Computed values

| Compound | Symmetry | Case | Theory | Remark | Result |
|---|---|---|---|---|---|
| hexagonal gallium nitride | - | Ga antisite on the N site (Ga_N), charge +2, spin 1, about C3v symmetry | r2SCAN on HSE06 geometries | - | net unpaired spin on all gallium atoms combined 1.28 electrons; net unpaired spin on all nitrogen atoms combined 0.72 electrons |
| monoclinic IGZO | P2/m | Zn antisite on the Ga site paired with the H interstitial (Zn_Ga–Hᵢ), Ga and Zn ordered in rows, charge +1, spin 1/2, about C1 symmetry | r2SCAN on HSE06 geometries | - | net unpaired spin on all gallium atoms combined -0.01 electrons; net unpaired spin on all hydrogen atoms combined 0.00 electrons; net unpaired spin on all indium atoms combined -0.01 electrons; net unpaired spin on all oxygen atoms combined 0.93 electrons; net unpaired spin on all zinc atoms combined 0.09 electrons |
| monoclinic gallium oxide | - | O vacancy (V_O), charge +1, spin 1/2, on the O site with 3 Ga at a mean 1.91 Å, about Cs symmetry | PBEsol on HSE06 geometries | this charge is never the stable one | net unpaired spin on all gallium atoms combined 0.59 electrons; net unpaired spin on all oxygen atoms combined 0.41 electrons |